Calculated properties

propene adsorbed on α-cristobalite SiO2(101) with 4.9 single silanols per nm², coverage 0.61 per nm², intact
functional: RPBE-D3//r2SCAN+rVV10
remark: the same calculation in r2SCAN+rVV10 missed its lab check
E_ads (negative for stable adsorption): -0.44 eV

Ni substituting for Si at the metastable form of the coincidence interface of Si-terminated NiSi2(111) with O-terminated α-quartz SiO2(0001), substituting on the most open Si site, one antisite atom per 0.88 nm², matched at 7:4 surface cells, rotated by 19.1°, SiO2 strained by 2.4% and 2.4%
functional: r2SCAN
remark: not checked against measurements; an idealized interface, with no sites tried inside the SiO2; the partner has distorted; the clean interface may be only metastable
segregation energy relative to a substitutional site in bulk NiSi₂ (negative = favorable segregation): 2.00 eV

4H-CSi, N at an interstitial site (Nᵢ), 4H polytype, charge +1, C1 but nearly Cs symmetry
functional: HSE06 at r2SCAN's lattice
N–C bond length at the defect: 1.315 Å

amorphous indium zinc oxide with an atomic In:Zn ratio of 1:1, In atom (neighbours O at 2.12, 2.13, 2.15, 2.20 and 2.23 Å; nearest metal Zn at 3.11 Å; 3.04 Å from the defect) at interstitial H (charge +1; as a hydroxyl; nearest metals In at 2.6 Å, Zn at 2.6 Å, In at 2.7 Å, In at 2.9 Å and In at 3.0 Å)
functional: r2SCAN
remark: such values missed their lab check, which had only other elements; a learned potential made the glass; includes a lasting rearrangement of the glass
indium-115 quadrupolar coupling C_Q: 323 MHz
electric field gradient asymmetry parameter: 0.20

WSi2 (I4/mmm), (001) surface, C11b structure, 15.6 Å slab, relaxed in the 1×1 cell, cut between atomic planes 1.32 Å apart, with Si outermost on both sides, for the outermost Si atom
functional: r2SCAN
out-of-plane displacement Δz from the bulk site (positive outward): -0.07 Å
magnitude of the lateral shift from the unrelaxed bulk position: 0.00 Å
Bader charge: -0.09 e
closest Si–Si separation: 2.515 Å

gas-phase ion-pair formation e⁻ + Ga(EtCp)Me → Ga(EtCp)⁺ + CH3⁻ + e⁻
functional: r2SCAN-D4//ωB97X-D3(BJ)
remark: not checked against measurements
thermochemical threshold E_th(0 K): 8.25 eV

a-In–Ga–Zn–O with cation ratio In:Ga:Zn = 1:3:6, O atom (neighbours Zn at 1.91 Å (which has 3 O), Zn at 1.93 Å (4 O), Zn at 2.00 Å (4 O), Zn at 2.01 Å (3 O); 3.84 Å from the defect) at an O vacancy holding one H (charge 0; as H on metal; the missing O was bonded to 1 Ga and 3 Zn; nearest metals Zn at 1.8 Å, Ga at 1.9 Å, Zn at 2.2 Å, Zn at 2.7 Å and Zn at 3.5 Å)
functional: HSE06 on r2SCAN geometries
remark: not checked against measurements; a learned potential made the glass; it may ionize in a larger cell; this form is never the stable one in HSE06
¹⁷O Fermi contact term: -97.0 MHz
smallest-magnitude principal value of the ¹⁷O hyperfine tensor: -84.0 MHz
intermediate-magnitude principal value of the ¹⁷O hyperfine tensor: -84.0 MHz
largest-magnitude principal value of the ¹⁷O hyperfine tensor: -122 MHz

bare buckled-dimer Si(100), p(2×2) cell, following chlorine adsorption to 8.5 × 10¹⁴ cm⁻², reaction HCl(g) → Cl(surface) + 1/2 H2(g), 1.18 nm² cell
functional: HSE06//r2SCAN+rVV10
remark: r2SCAN+rVV10 missed its lab check on metals; a rebuilt layer, which a real surface needn't reach
average ΔE of reaction over the coverage range from zero to the present coverage: -1.28 eV

GeRhTa (Pnma), r2SCAN structure, axes b < a < c
functional: HSE06 + Boltzmann transport with a constant mean free path
remark: the same calculation in r2SCAN missed its lab check; the mean Hall coefficient's sign depends on the scattering that is assumed
ordinary R_H at 295 K (H ∥ a, low-field limit, negative if electron-like): 21.9 ×10⁻¹⁰ m³/C
ordinary low-field Hall coefficient R_H for B ∥ b at 295 K (negative for electrons): 29.7 ×10⁻¹⁰ m³/C
ordinary Hall resistivity per unit field ρ_H/B at 295 K for weak B along c (negative for electron-like conduction): -3.07 ×10⁻¹⁰ m³/C
orientation-averaged normal Hall coefficient at 295 K (low field, negative for n-type conduction): 16.2 ×10⁻¹⁰ m³/C

gas-phase ion-pair formation e⁻ + GeF4(NMe3) → GeF3(NMe3)⁺ + F⁻ + e⁻
functional: PBE0-D3(BJ)//ωB97X-D3(BJ)
remark: not checked against measurements
thermochemical threshold E_th(0 K): 8.21 eV

a-In–Ga–Zn–O with cation ratio In:Ga:Zn = 10:1:1, O atom (neighbours In at 2.13 Å (which has 5 O), In at 2.15 Å (6 O), In at 2.19 Å (5 O), Zn at 2.24 Å (4 O)), defect-free, quenched sample 2, 1 eV broadening, energy scale calibrated to ZnO's measured peak
functional: r2SCAN with half a core hole
remark: not checked against measurements; a learned potential made the glass
X-ray absorption cross-section σ at O K-edge peak 1 of 3: 1.31 Mb
X-ray absorption cross-section σ at the 2nd of 3 O K-edge peaks: 0.87 Mb
oxygen K-edge X-ray absorption cross section at peak 3 of 3: 0.44 Mb

reaction of the NH₂O⁻ anion with Si(GeH₃)(OH)₂–GeH₃ (model compound for SiGe) that cleaves the Si–Ge linkage in water, 3 further explicit waters, etchant at 1 mol/L, associative path
functional: ωB97M-V/SMD//B3LYP-D4
remark: this method missed its lab check
relative Gibbs energy of the post-reaction complex (25 °C, separated reactants as zero): -103.3 kJ mol⁻¹